{"formula": "C diffusion along the coincidence interface of Ir(111) with N-terminated wurtzite AlN(000-1)", "case": "lattices matched 4:3 by surface cells, in-plane rotation 30°, AlN lattice strained to fit by 1% and 1%", "xc": "RPBE", "remark": "the same calculation in r2SCAN missed its lab check; an idealized interface", "diffusion barrier of interstitial C along [-101] [eV]": 0.88, "diffusion barrier of interstitial C along [1-21] [eV]": 0.88}